{"compound": "Co6In2CN", "space_group": "Fm-3m", "method": "PBEsol", "V/N [A^3/atom]": 10.9}
{"compound": "LuScSi2O7", "space_group": "C2", "method": "r2SCAN", "V/N [A^3/atom]": 12.0}
{"compound": "intermetallic VMo3Ru4", "space_group": "P-6m2", "method": "HSE06", "remark": "doubtful", "V/N [A^3/atom]": 14.1}
{"compound": "intermetallic ZrAl2Mn3", "space_group": "P4/mmm", "method": "r2SCAN+rVV10", "V/N [A^3/atom]": 15.5}
{"compound": "CdIn4Sb4S", "space_group": "R3m", "method": "HISS", "V/N [A^3/atom]": 32.7}
{"compound": "rubidium potassium silver arsenide RbKAgAs", "space_group": "P2_1/m", "method": "r2SCAN", "V/N [A^3/atom]": 31.4}
{"compound": "Pt2Si2S3O3", "space_group": "Cm", "method": "r2SCAN+rVV10", "V/N [A^3/atom]": 16.4}
{"compound": "Cd5SSe3Te", "space_group": "R3m", "method": "r2SCAN", "V/N [A^3/atom]": 23.4}